DFT results

r²SCAN predicts that SrMnP₂ in Cccm, No. 66 has an E_f of -0.8 eV/atom. r²SCAN gives UNiGe in Pnma, No. 62 an E_f of -0.5 eV/atom. r2SCAN+rVV10 predicts that Te3S9 in R3 has an E_f of 0.1 eV/atom. r²SCAN gives HfCo₂OsB₂ in P6/mmm, No. 191 an E_f of -0.5 eV/atom. r²SCAN predicts that Hf₆NiGe₂ in I4/m, No. 87 has an E_f of -0.6 eV/atom. r2SCAN+U+rVV10 predicts that MnNbI₆ in Pnnm, No. 58 has an E_f of -0.6 eV/atom. r2SCAN+rVV10 gives NaCu₄As₂ in R3̄m, No. 166 an E_f of -0.2 eV/atom. PBE predicts that La₅Ru₂Tl in I4/mcm, No. 140 has an E_f of -0.3 eV/atom. PBE predicts that CsLaYbTe3 in Cmcm has an E_f of -1.4 eV/atom. optB86b-vdW gives RbCuSe in P6₃/mmc, No. 194 an E_f of -0.7 eV/atom. r²SCAN predicts that W₄ReSi₂B in I4/mcm, No. 140 has an E_f of -0.1 eV/atom. r²SCAN predicts that FeNiBe6 in Pmmm has an E_f of -0.2 eV/atom. PBE predicts that Cs2NaBiI6 in Fm-3m has an E_f of -1.1 eV/atom. PBE predicts that GaVWO₆ in P4₂nm, No. 102 has an E_f of -2.1 eV/atom. r2SCAN+rVV10 predicts that LaAlH₆ in R3̄m, No. 166 has an E_f of -0.4 eV/atom. r²SCAN gives Rb₂SrOs₂O₇ in I4/mmm, No. 139 an E_f of -1.7 eV/atom. r²SCAN gives NbReTe in F4̄3m, No. 216 an E_f of 0.0 eV/atom. r2SCAN+U gives Rb₂CrCl₄ in Cmce, No. 64 an E_f of -1.9 eV/atom. r2SCAN+rVV10 predicts that Bi₂Ge₇Te₁₀ in Cm, No. 8 has an E_f of -0.1 eV/atom. HSE06 gives Cs₃YF₆ in Fm3̄m, No. 225 an E_f of -3.4 eV/atom. r2SCAN+D3 predicts that LuAlO3 in Pnma has an E_f of -3.7 eV/atom. r2SCAN+U predicts that Mg₂HfO₄ in Imma, No. 74 has an E_f of -3.3 eV/atom. r²SCAN gives Ba3Bi2TeO9 in P-3 an E_f of -2.1 eV/atom. r²SCAN predicts that AcPaO4 in R-3m has an E_f of -4.0 eV/atom. r2SCAN+rVV10 gives Li3Mn2AsTe2 in P4/nmm an E_f of -0.8 eV/atom. r²SCAN predicts that Sr₂MnGe₂ in Cmcm, No. 63 has an E_f of -0.6 eV/atom. PBE predicts that TiPtSi in Pnma, No. 62 has an E_f of -1.0 eV/atom. r²SCAN predicts that RhTaO₄ in I4₁md, No. 109 has an E_f of -2.2 eV/atom. PBE gives LaMgPtSn in F-43m an E_f of -0.6 eV/atom. r²SCAN gives ordered Np₂Se₃.₅S₁.₅ in Pm, No. 6 an E_f of -1.5 eV/atom. r²SCAN gives MnCr₄VS₈ in P2/m, No. 10 an E_f of -1.1 eV/atom. r²SCAN gives K₂HfBr₆ in P2₁/c, No. 14 an E_f of -1.8 eV/atom.